Computed values

BaCrNiAs2 (space group I-4m2, tetragonal), under biaxial strain of +1.2% in the (100) plane / TASK (remark: doubtful) / magnetization M: 0.40 μB per atom
Ba3BeN2O (space group P4/mmm, tetragonal) / DFT-PBEsol / lowest optical phonon frequency at Γ (imaginary shown as negative): -45.02 cm-1
YCuMnGe2 (space group I-4m2, tetragonal) / PBEsol+SOC / D(E) averaged from about 0.2 eV below to about 0.2 eV above EF: 0.530 states/eV per atom / maximum local spin moment: 2.894 μ_B / largest magnitude of the atomic orbital moment μL: 0.014 μ_B
CsRb3S2 (space group P-4m2, tetragonal) / DFT-PBEsol / low-frequency dielectric constant: 6.6